Calculated properties

Crystal  Space group  Functional  Cohesive energy with SOC [eV/atom]
HfSiO4  I41/amd  DFT (r2SCAN)  7.12
monoclinic wolframite-type CuWO4  -  DFT (r2SCAN)  5.58